First-principles data

Task: estimate the HSE06 hybrid DFT result for Fe on Si's site in alpha-quartz SiO2 (P3221) (charge -2, spin 2, about C2 symmetry, nucleus: O with 2 Si at 1.60 to 1.61 Å, 3.54 Å from the atom with the most spin, mean of 2 alike).
Answer: principal ¹⁷O hyperfine value (smallest in size) 0.19 MHz, principal ¹⁷O hyperfine value (middle in size) 0.19 MHz, principal ¹⁷O hyperfine value (largest in size) -0.53 MHz and core-polarization part of the isotropic ¹⁷O hyperfine coupling 0.01 MHz

Task: estimate the r2SCAN meta-GGA result for an In atom (bonded to 4 O and 1 H; to 6 O without the defect; 1.98 Å from the defect) at an O vacancy holding one H (charge -1; as H on metal; the missing O was bonded to 2 In, 1 Ga and 1 Zn; nearest metals Zn at 1.8 Å, In at 1.8 Å, Ga at 1.9 Å, In at 2.7 Å and Ga at 3.3 Å) in amorphous InGaZnO4 (cooled at 270 K/ps) (remark: not checked against measurements; a learned potential made the glass; it may ionize in a larger cell; metals trap two of the electrons, and in HSE06 such forms are almost never as stable as charge +1; includes a lasting rearrangement of the glass; without the cell's charged background, about 0.2 eV higher per unit of positive charge; with the core hole its sign may differ).
Answer: initial-state In 1s binding-energy shift (relative to its element's mean in the defect-free film) 0.33 eV and initial-state In 1s binding-energy shift (relative to the same atom without the defect) 0.04 eV

Q: What does rev-vdW-DF2 give for an ordered monolayer of the alcohol C18H38O (R-OH → RO* + ½ H2, R = octadecyl) on bare (110)-oriented tungsten surface (grafting density 4.72 molecules/nm², 1 per simulation cell) (remark: this kind of calculation missed its lab check; such tilts were far too large)?
A: The tilt of the tails from the surface normal is 34 degrees.

Task: estimate the rev-vdW-DF2 result for the reaction BH3* + F* → BH2* + HF* on Ru(0001).
Answer: B-H distance in the transition state (breaking bond) 1.69 Å, H-F distance in the transition state (forming bond) 1.27 Å, magnitude of the transition state's imaginary frequency (rigid slab) 1200 cm-1, net Bader charge on the adsorbate in the transition state -0.57 e and zero-point correction to the forward barrier -0.11 eV